Compound & System & Functional & Remark & Quadrupole coupling C_Q of ¹⁷O [MHz] & Field-gradient asymmetry η \\
\hline
amorphous InGaZnO4 of low density (4.75 g/cm³) & O atom (bonded to 4 In; 2.72 Å from the defect) at an O vacancy holding one H (charge -1; as H on metal; the missing O was bonded to 3 In; nearest metals In at 2.0 Å, In at 2.6 Å, In at 2.9 Å, Zn at 3.1 Å and In at 3.6 Å) & r2SCAN & such values missed their lab check; a learned potential made the glass; metals trap two of the electrons, and in HSE06 such forms are almost never as stable as charge +1 & -2.33 & 0.65 \\